## N2H4(ads) → NH2NH(ads) + H(ads) on Mo(110) at a NH precoverage of 7.1 nm⁻², supercell area of 1.12 nm²
rev-vdW-DF2 results
remark: this method missed its lab check on clean surfaces' barriers; the layer has a lower arrangement that the search missed; the layer rearranges into a higher form than its reference, and a lower one may exist; the search may have missed a lower arrangement of the layer
activation energy from the adsorbed reactant: 0.60 eV
transition-state energy relative to that on the clean surface, both referenced to the gas phase: 0.70 eV

## reaction Ru(C2H5)Cp(CO)2* → Ru(CH3CH)Cp(CO)2* + H* on Ru(0001) precovered with 10.1 O per nm², supercell area of 1.59 nm²
r2SCAN+rVV10//rev-vdW-DF2 results
remark: the same calculation in rev-vdW-DF2 missed its lab check on clean surfaces' barriers; the barrier may be too high, as the path starts above the reactants' lowest state
activation energy from the adsorbed reactant: 1.14 eV
apparent activation energy relative to the gas-phase reactant: -0.51 eV
transition-state energy relative to that on the clean surface, both referenced to the gas phase: 2.55 eV